Boltzmann equation in the hybrid HSE06 gives tetragonal Ca1 Na1 O8 Re1 W1 (I-4, No. 82) (temperature: 300) an orientation-averaged phonon thermal conductivity at 300 K calculated with the HSE06 hybrid functional of 1.26 W m-1 K-1, a HSE06-BTE phonon thermal conductivity at 300 K, minimised over all directions of 1.07 W m-1 K-1, a κL,max/κL,min at 300 K (HSE06, BTE) of 1.26, a mean frequency-normalised phonon linewidth at 300 K from HSE06 Boltzmann transport of 5.23 % and a HSE06 BTE fraction of phonon thermal conductivity arising from intermode tunneling at 300 K of 25.49 %.